First-principles data

HSE06 on r²SCAN geometries run on amorphous InGaZnO4 (cooled at 3 K/ps), Zn atom (bonded to 4 O; 3.83 Å from the defect) at an O vacancy holding one H (charge -1; as H on metal; the missing O was bonded to 2 Ga and 1 Zn; nearest metals Ga at 1.6 Å, Zn at 1.7 Å, Ga at 2.1 Å, Ga at 3.1 Å and Zn at 3.5 Å) (remark: such values missed their lab check; a learned potential made the glass; it may ionize in a larger cell; metals trap two of the electrons, and in HSE06 such forms are almost never as stable as charge +1) finished: C_Q (e²qQ/h) of ⁶⁷Zn = 36.6 MHz